Calculated properties

Crystal & Case & Functional & Remark & Change in work function on coating [eV] \\
\hline
pristine (110) facet of W & ordered monolayer of the phosphonic acid C12H27O3P (R-PO(OH)2 → RPO3H* + ½ H2, R = dodecyl), molecules packed at 3.54 per nm², 1 to a cell & r2SCAN+rVV10 on rev-vdW-DF2 geometries & this kind of calculation missed its lab check; such changes were mostly too negative & -2.28 \\